Simulation summary

Ga2SbAs in Pmc2_1, No. 26; r2SCAN+rVV10; heat of formation -0.29 eV atom⁻¹